Computed values

HfCs2O3 (Cmcm) | HSE06 hybrid DFT | calculated E_gap: 4.61 eV
GaSeBr (Pnma) | HSE06 hybrid DFT | calculated E_gap: 3.19 eV
VMnTe2 (P-3m1) | HSE06 hybrid DFT | calculated E_gap: 1.37 eV
Mg3LiKO4 (Cm) | HSE06 hybrid DFT | calculated E_gap: 5.05 eV